DFT results

trigonal Pt2S2SeTe (space group P3m1, no. 156), selenium-site antimony (Sb_Se), 1 out of 4 by r²SCAN+rVV10 -> mean density of states in a window of roughly ±0.4 eV centred on E_F 0.215 states/eV per atom